DFT results

r²SCAN+rVV10 gives orthorhombic AlBiBa2S5 [Cmc21] an energy spacing of the two uppermost valence bands of 0.00 eV.